PBEsol predicts that Ca2MgTeS2 [Immm] (remark: doubtful: the cell and its end members may not have kept one structure) has a mixing enthalpy with respect to Immm Ca2MgS3 and Immm Ca2MgTe3 of 59.45 meV per atom.